a calculation of effective masses (r²SCAN on HSE06's structure, without spin-orbit coupling) run on lead metaniobate (P-31m, no. 162) finished: averaged hole mass from the r2SCAN meta-GGA = 0.69 m_e, electron density-of-states effective mass = 2.76 m_e, smallest principal value of the conduction-band effective mass tensor = 0.96 m_e, maximum directional electron effective mass = 1.30 m_e, vertical energy gap from the conduction band edge to the next band up = 0.51 eV, hole density-of-states effective mass = 0.68 m_e
a calculation of effective masses (r²SCAN on HSE06's structure, without spin-orbit coupling) run on bismuth indate (Pna2_1, no. 33) finished: averaged hole mass from the r2SCAN meta-GGA = 3.37 m_e, electron density-of-states effective mass = 2.02 m_e, smallest principal value of the conduction-band effective mass tensor = 0.79 m_e, maximum directional electron effective mass = 2.36 m_e, vertical energy gap from the conduction band edge to the next band up = 0.16 eV, hole density-of-states effective mass = 8.69 m_e
a calculation of effective masses (r²SCAN on HSE06's structure, without spin-orbit coupling) run on AlSr2SbO6 (Fm-3m, no. 225) finished: averaged hole mass from the r2SCAN meta-GGA = 1.71 m_e, electron density-of-states effective mass = 0.33 m_e, smallest principal value of the conduction-band effective mass tensor = 0.34 m_e, maximum directional electron effective mass = 0.34 m_e, vertical energy gap from the conduction band edge to the next band up = 2.84 eV, hole density-of-states effective mass = 4.84 m_e
a calculation of effective masses (r²SCAN on HSE06's structure, without spin-orbit coupling) run on CaBePH (P4/nmm) finished: averaged hole mass from the r2SCAN meta-GGA = 0.61 m_e, electron density-of-states effective mass = 0.46 m_e, smallest principal value of the conduction-band effective mass tensor = 0.34 m_e, maximum directional electron effective mass = 0.91 m_e, vertical energy gap from the conduction band edge to the next band up = 0.70 eV, hole density-of-states effective mass = 4.40 m_e
a calculation of effective masses (r²SCAN on HSE06's structure, without spin-orbit coupling) run on WHgBa2O6 (I4/m, no. 87) finished: averaged hole mass from the r2SCAN meta-GGA = 0.85 m_e, electron density-of-states effective mass = 0.61 m_e, smallest principal value of the conduction-band effective mass tensor = 0.37 m_e, maximum directional electron effective mass = 0.43 m_e, vertical energy gap from the conduction band edge to the next band up = 1.02 eV, hole density-of-states effective mass = 5.01 m_e
a calculation of effective masses (r²SCAN on HSE06's structure, without spin-orbit coupling) run on TaBiSrBaO6 (P2_1, no. 4) finished: averaged hole mass from the r2SCAN meta-GGA = 0.89 m_e, electron density-of-states effective mass = 1.05 m_e, smallest principal value of the conduction-band effective mass tensor = 0.57 m_e, maximum directional electron effective mass = 1.71 m_e, vertical energy gap from the conduction band edge to the next band up = 0.21 eV, hole density-of-states effective mass = 1.81 m_e
a calculation of effective masses (r²SCAN on HSE06's structure, without spin-orbit coupling) run on Ga3MgN3 (P3m1, no. 156) finished: averaged hole mass from the r2SCAN meta-GGA = 0.55 m_e, electron density-of-states effective mass = 0.19 m_e, smallest principal value of the conduction-band effective mass tensor = 0.15 m_e, maximum directional electron effective mass = 0.23 m_e, vertical energy gap from the conduction band edge to the next band up = 2.05 eV, hole density-of-states effective mass = 2.02 m_e
a calculation of effective masses (r²SCAN on HSE06's structure, without spin-orbit coupling) run on SrHfN2 (P4/nmm) finished: averaged hole mass from the r2SCAN meta-GGA = 0.70 m_e, electron density-of-states effective mass = 1.06 m_e, smallest principal value of the conduction-band effective mass tensor = 0.24 m_e, vertical energy gap from the conduction band edge to the next band up = 0.65 eV, hole density-of-states effective mass = 2.29 m_e, effective hole mass m_h* along the direction of smallest mass = 0.48 m_e
a calculation of effective masses (r²SCAN on HSE06's structure, without spin-orbit coupling) run on MgAc2O4 (I4/mmm, no. 139) finished: averaged hole mass from the r2SCAN meta-GGA = 1.51 m_e, electron density-of-states effective mass = 0.50 m_e, smallest principal value of the conduction-band effective mass tensor = 0.43 m_e, maximum directional electron effective mass = 0.70 m_e, vertical energy gap from the conduction band edge to the next band up = 1.98 eV, hole density-of-states effective mass = 5.18 m_e
a calculation of effective masses (r²SCAN on HSE06's structure, without spin-orbit coupling) run on rubidium hydride (Cmcm, no. 63) finished: averaged hole mass from the r2SCAN meta-GGA = 1.37 m_e, electron density-of-states effective mass = 0.76 m_e, smallest principal value of the conduction-band effective mass tensor = 0.42 m_e, maximum directional electron effective mass = 0.59 m_e, vertical energy gap from the conduction band edge to the next band up = 0.00 eV, hole density-of-states effective mass = 2.35 m_e
a calculation of effective masses (r²SCAN on HSE06+D3's structure, without spin-orbit coupling) run on silver tetrachloroaurate (C2/c, no. 15) finished: averaged hole mass from the r2SCAN meta-GGA = 1.64 m_e, electron density-of-states effective mass = 1.55 m_e, smallest principal value of the conduction-band effective mass tensor = 0.72 m_e, maximum directional electron effective mass = 4.14 m_e, vertical energy gap from the conduction band edge to the next band up = 0.46 eV, hole density-of-states effective mass = 1.67 m_e
a calculation of effective masses (r²SCAN on HSE06's structure, without spin-orbit coupling) run on cubic CaTiO3 (Pm-3m) finished: averaged hole mass from the r2SCAN meta-GGA = 1.79 m_e, electron density-of-states effective mass = 2.15 m_e, smallest principal value of the conduction-band effective mass tensor = 0.66 m_e, maximum directional electron effective mass = 0.66 m_e, vertical energy gap from the conduction band edge to the next band up = 0.00 eV, hole density-of-states effective mass = 4.93 m_e